First-principles data

Within DFT (PBEsol), the band of the Si-H stretch of SiH bonded to three Si (one mode per cell) at the reacting site before the step BH3(g) + H* → BH2* + H2(g) (at a surface Ge atom next to Si) on Si(001)(2×1)-H (2.4 nm² cell) is found to have a harmonic frequency ω of 2095 cm-1.